DFT results

nickeline (nickel arsenide), (10$\bar{1}$0) face, film 9.5 angstroms in thickness | LDA | density of states within about 0.2 eV of the Fermi level 0.700 states/eV per atom
PdSe2 in Pa-3, (110) surface, 9.0 Å film | r²SCAN | density of states within about 0.2 eV of the Fermi level 0.520 states/eV per atom